Computed values

LAK on r2SCAN geometries predicts that an O atom (neighbours Ga at 1.83 Å (which has 4 O), Zn at 1.90 Å (4 O), Ga at 1.96 Å (3 O); 2.8 Å from the defect) at interstitial H (charge -1; as H on metal; nearest metals Ga at 1.5 Å, Ga at 3.6 Å, Ga at 3.6 Å and Zn at 3.9 Å) in amorphous InGaZnO4 of low density (4.75 g/cm³) (remark: such values missed their lab check; a learned potential made the glass; usually not the lowest form at this charge) has a ¹⁷O quadrupole coupling constant (C_Q) of 5.32 MHz and a quadrupole asymmetry parameter η of 0.48.